DFT results

Meep, on r²SCAN predicts that orthorhombic Nd₂Pt₃P [Fmmm] has a polarization contrast ratio of the wire grid at a wavelength of 365 nm of 25.2 dB and a wire grid polariser transmission at 365 nm of 65 %.

Meep, on r²SCAN gives YZr2N3 [P-3m1] a polarization contrast ratio of the wire grid at a wavelength of 365 nm of 4.3 dB and a wire grid polariser transmission at 365 nm of 76 %.

Meep, on r²SCAN gives orthorhombic PrTl₂ [Cmmm] a polarization contrast ratio of the wire grid at a wavelength of 365 nm of 24.7 dB and a wire grid polariser transmission at 365 nm of 67 %.

Meep, on r²SCAN predicts that hexagonal NbTe₂ (niobium ditelluride) [P6₃mc] (gap: HSE06, wavelength: 365, period: 100, width: 30, height: 300) (remark: a lower bound) has a polarization contrast ratio of the wire grid at a wavelength of 365 nm of 65.4 dB.

Meep, on r²SCAN gives Au [Pm-3n] a polarization contrast ratio of the wire grid at a wavelength of 365 nm of 21.2 dB and a wire grid polariser transmission at 365 nm of 64 %.

Meep, on r²SCAN gives hexagonal W₂Co₃P [P6₃/mmc] a polarization contrast ratio of the wire grid at a wavelength of 365 nm of 41.6 dB and a wire grid polariser transmission at 365 nm of 63 %.

Meep, on PBEsol gives hexagonal W₂Fe₃P [P6₃/mmc] (gap: HSE06, wavelength: 365, period: 100, width: 30, height: 150) a polarization contrast ratio of the wire grid at a wavelength of 365 nm of 41.1 dB and a wire grid polariser transmission at 365 nm of 64 %.